When an In atom (bonded to 4 O; to 5 O without the defect; 2.55 Å from the defect) at an O vacancy holding one H (charge +1; as H on metal; the missing O was bonded to 3 In and 1 Ga; nearest metals Ga at 1.9 Å, In at 2.3 Å, In at 2.4 Å, In at 2.5 Å and In at 3.0 Å) in amorphous InGaZnO4 of low density (5.53 g/cm³) is calculated with r²SCAN (remark: such values missed their lab check, which had only other elements; a learned potential made the glass), the quadrupole coupling C_Q of ¹¹⁵In is -260 MHz and the field-gradient asymmetry η is 0.52.